DFT results

3C-SiC (F-43m), O on C's site next to interstitial H, 3C polytype, charge +1, C2v symmetry; PBEsol at r2SCAN's lattice; mean H–Si distance over 2 neighbors of the defect H atom in a 90-site cell with one k-point: 1.624 Å; mean O–Si distance over 2 neighbors of the defect O atom in a 90-site cell with one k-point: 1.739 Å